{"compound": "sodium indate", "space_group": "R-3m, rhombohedral", "method": "PBEsol", "unit-cell parameter a [angstrom]": 3.245, "c lattice constant [angstrom]": 16.39, "volumetric mass density [g/cm^3]": 5.659, "average distance from each atom to its closest neighbor [angstrom]": 2.267, "average nearest-neighbor distance around In (CN = 6) [angstrom]": 2.210, "measured": "a = 3.235, c = 16.35 Å (CsCl2I type)"}
{"compound": "WMo2TaN4", "space_group": "P-6m2, hexagonal", "method": "r2SCAN", "unit-cell parameter a [angstrom]": 2.869, "c lattice constant [angstrom]": 11.49}
{"compound": "TiTa2N3", "space_group": "I4/mmm, tetragonal", "method": "PBEsol", "unit-cell parameter a [angstrom]": 3.064, "c lattice constant [angstrom]": 12.97}
{"compound": "nickel(II) aluminate", "space_group": "Fd-3m, cubic", "method": "PBEsol", "unit-cell parameter a [angstrom]": 8.075, "volumetric mass density [g/cm^3]": 4.456, "average distance from each atom to its closest neighbor [angstrom]": 1.918, "average nearest-neighbor distance around Ni (CN = 4) [angstrom]": 1.940, "measured": "a = 8.066 Å (cubic), density 4.45 g/cm³ (cubic, theoretical density)"}
{"compound": "ScTi3N4", "space_group": "Pm-3m, cubic", "system": "In-for-Ti substitution (In_Ti), 1 in 12", "method": "PBE", "unit-cell parameter a [angstrom]": 4.345, "average bond length at the dopant site (6 nearest neighbors) [angstrom]": 2.254, "per-atom volume change ΔV/V_0 [%]": 2.385}
{"compound": "In2GaP3", "space_group": "P3m1, trigonal", "system": "Si-for-P substitution (Si_P) (next to 3 Ga and 1 In), 8.33% Si", "method": "PBEsol", "unit-cell parameter a [angstrom]": 4.053, "c lattice constant [angstrom]": 10.00, "average bond length at the dopant site (4 nearest neighbors) [angstrom]": 2.466, "per-atom volume change ΔV/V_0 [%]": 0.443}
{"compound": "MgZnO2", "space_group": "R3m, rhombohedral", "system": "Y-for-Mg substitution (Y_Mg) (site 1 of 2), 1 in 8", "method": "PBEsol", "unit-cell parameter a [angstrom]": 3.280, "c lattice constant [angstrom]": 31.71, "average bond length at the dopant site (4 nearest neighbors) [angstrom]": 2.122, "per-atom volume change ΔV/V_0 [%]": 3.696}
{"compound": "Si6ON7", "space_group": "P1, triclinic", "system": "close pair", "method": "PBE", "unit-cell parameter a [angstrom]": 5.733, "b [angstrom]": 7.829, "c lattice constant [angstrom]": 7.805, "closest separation of the O atom pair [angstrom]": 2.530}
{"compound": "Ta2NbN3", "space_group": "R32, rhombohedral", "system": "Zr-for-Ta substitution (Zr_Ta), 1 in 8", "method": "r2SCAN", "unit-cell parameter a [angstrom]": 5.120, "c lattice constant [angstrom]": 8.655, "average bond length at the dopant site (6 nearest neighbors) [angstrom]": 2.277, "per-atom volume change ΔV/V_0 [%]": 1.070}
{"compound": "In2Ga2P3As", "space_group": "Pmm2", "system": "Ge substituting for P (site 2 of 2), 8.33% Ge", "method": "PBEsol", "unit-cell parameter a [angstrom]": 4.046, "b [angstrom]": 8.028, "c lattice constant [angstrom]": 5.768, "average bond length at the dopant site (4 nearest neighbors) [angstrom]": 2.496, "per-atom volume change ΔV/V_0 [%]": 0.752}
{"compound": "WMoN2", "space_group": "P3m1, trigonal", "method": "PBEsol", "unit-cell parameter a [angstrom]": 2.904, "c lattice constant [angstrom]": 6.312, "volumetric mass density [g/cm^3]": 11.09, "average distance from each atom to its closest neighbor [angstrom]": 1.978, "shortest interatomic contact [angstrom]": 1.968}
{"compound": "HfMoCN", "space_group": "P3m1, trigonal", "method": "r2SCAN", "unit-cell parameter a [angstrom]": 2.991, "c lattice constant [angstrom]": 5.753}